Computed values

Q: What does r2SCAN meta-GGA give for the (11-20) surface of Mg3BN3 (P63/mmc) (ending in Mg3BN3 over Mg3BN3, from the bulk band edges)?
A: The E_vac − E_CBM is 2.5 eV.

Q: What does r2SCAN+rVV10 give for the (130) surface of Sr2CdAs2 (Cmc21) (ending in Sr over Cd, from the bulk band edges)?
A: The E_vac − E_CBM is 2.2 eV.

Task: estimate the HSE06 hybrid DFT result for the AuV2S4(010) surface (Imm2) (2 S termination above 2 V, from the bulk band edges).
Answer: E_vac − E_CBM 5.9 eV

Task: estimate the r2SCAN meta-GGA result for the Ag3Sn2Ge3P6(211) surface (I-43m) (Ge2P2 termination above 2 Ag, from the bulk band edges).
Answer: E_vac − E_CBM 4.6 eV

Task: estimate the r2SCAN+rVV10 result for the (010) surface of Sm(NH2SO3)3·2H2O (P-1) (ending in 3 H over NH2O, from the bulk band edges) (remark: 4f levels left out).
Answer: E_vac − E_CBM 1.0 eV

Q: What does r2SCAN+rVV10 give for the (011) surface of CaAg2F6 (P-1) (ending in F over 2 F, from the bulk band edges)?
A: The E_vac − E_CBM is 6.9 eV.

Task: estimate the r2SCAN meta-GGA result for the La11Y5O24(001) surface (C2) (LaO2 termination above Y2O2, LaO2 and LaO2, from the bulk band edges).
Answer: E_vac − E_CBM 1.2 eV

Q: What does r2SCAN meta-GGA give for the CaSnIrO6(0001) surface (P-31c) (half a layer of Ca termination above 3 O, from the bulk band edges)?
A: The E_vac − E_CBM is 4.3 eV.

Q: What does r2SCAN meta-GGA give for the (10-2) facet of CsLa(SO4)2 (caesium lanthanum sulfate) (P21/c) (2 O termination above O, from the bulk band edges)?
A: The E_vac − E_CBM is 2.6 eV.

Q: What does HSE06 hybrid DFT give for the (11-1) surface of InF2 (C2/c) (ending in F over half a plane of In and F, from the bulk band edges)?
A: The E_vac − E_CBM is 3.9 eV.

Q: What does HSE06 hybrid DFT give for the K2NaInSb2(110) surface (Cmce) (K termination above Sb and In, from the bulk band edges)?
A: The E_vac − E_CBM is 2.6 eV.

Task: estimate the HSE06 hybrid DFT result for the Ca3Ga2P4(110) surface (C2/c) (Ca termination above P, from the bulk band edges).
Answer: E_vac − E_CBM 1.8 eV

Task: estimate the HSE06 hybrid DFT result for the BeGeN2(100) surface (Pna21) (BeGeN2 termination above BeGeN2, from the bulk band edges).
Answer: E_vac − E_CBM 1.6 eV

Task: estimate the HSE06 hybrid DFT result for the (10-1) surface of GaAl3N4 (Cm) (ending in GaAlN2 over Al2N2, from the bulk band edges).
Answer: E_vac − E_CBM 1.7 eV

Task: estimate the HSE06 hybrid DFT result for the half-Heusler ThPtSn(111) surface (Th termination above Pt, from the bulk band edges).
Answer: E_vac − E_CBM 1.7 eV

Q: What does r2SCAN+rVV10 give for the AgInTeSe(11-1) surface (Cc) (Te termination above In, Te and In, from the bulk band edges)?
A: The E_vac − E_CBM is 4.8 eV.

Q: What does HSE06 hybrid DFT give for the (001) surface of SeO2 (P212121) (ending in O over Se, from the bulk band edges)?
A: The E_vac − E_CBM is 4.5 eV.

Q: What does HSE06 hybrid DFT give for the La3MnFeS7(11-20) surface (P63) (La termination above LaS2, from the bulk band edges)?
A: The E_vac − E_CBM is 2.2 eV.

Task: estimate the HSE06 hybrid DFT result for the LuYO3(21-1) surface (C2) (3 O termination above 6 O, from the bulk band edges).
Answer: E_vac − E_CBM 1.3 eV

Q: What does HSE06 hybrid DFT give for the Sr2MnTeO6(101) surface (I4/m) (half a layer of Mn termination above O, from the bulk band edges)?
A: The E_vac − E_CBM is 1.4 eV.

Q: What does HSE06 hybrid DFT give for the (001) surface of AgAl3As2Te2 (P-4m2) (ending in half a plane of Ag over Te, from the bulk band edges)?
A: The E_vac − E_CBM is 3.1 eV.

Q: What does r2SCAN meta-GGA give for the Ba3SrTi4O12(110) surface (I4mm) (half a layer of O termination above Ba2Ti2O2, from the bulk band edges)?
A: The E_vac − E_CBM is 3.8 eV.

Q: What does r2SCAN meta-GGA give for the (01-11) facet of Dy2O2(CN2) (P-3m1) (O termination above N, from the bulk band edges) (remark: 4f levels left out)?
A: The E_vac − E_CBM is 1.5 eV.

Task: estimate the HSE06 hybrid DFT result for the (10-1) facet of CrO2F2 (chromium difluoride dioxide) (P21/c) (O termination above F, from the bulk band edges).
Answer: E_vac − E_CBM 5.9 eV

Task: estimate the r2SCAN meta-GGA result for the double perovskite Ba2YSbO6(100) surface (O termination above 2 Ba, from the bulk band edges).
Answer: E_vac − E_CBM -0.4 eV

Task: estimate the HSE06 hybrid DFT result for the Ag2GaAlSe4(101) surface (I-4) (Ag termination above Se, Ag, Se and Ga, from the bulk band edges).
Answer: E_vac − E_CBM 4.0 eV

Task: estimate the r2SCAN meta-GGA result for the willemite-type zinc orthogermanate(10-11) surface (O (out of ZnO) termination above Zn, Zn, O, Ge, 2 O and O, from the bulk band edges).
Answer: E_vac − E_CBM 5.1 eV

Task: estimate the r2SCAN meta-GGA result for the Mg3ZnO4(210) surface (P-43m) (Zn (out of MgZn) termination above half a layer of O, half a layer of Mg and 2 O, from the bulk band edges).
Answer: E_vac − E_CBM 2.5 eV

Q: What does r2SCAN meta-GGA give for the α-PbO2-type tin(IV) oxide(010) surface (2 O termination above Sn, from the bulk band edges)?
A: The E_vac − E_CBM is 5.8 eV.
Measurements on SnO2 (P42/mnm) find an electron affinity of 4.8 eV.

Task: estimate the HSE06 hybrid DFT result for the orthoferrite TmFeO3(001) surface (O termination above 2 O and Tm, from the bulk band edges) (remark: 4f levels left out).
Answer: E_vac − E_CBM 2.5 eV

Q: What does r2SCAN+U give for the (-112) facet of BiNiO3 (bismuth nickel oxide) (P-1) (2 O termination above 2 O and O, from the bulk band edges)?
A: The E_vac − E_CBM is 5.1 eV.

Q: What does HSE06 hybrid DFT give for the Ag2Cu2O3(101) surface (I41/amd) (2 O termination above AgCu3, from the bulk band edges)?
A: The E_vac − E_CBM is 4.2 eV.